First-principles data

Within r2SCAN, Ge2Si in #119 is found to have a hole mass (harmonic mean over directions) of 0.128 m_e.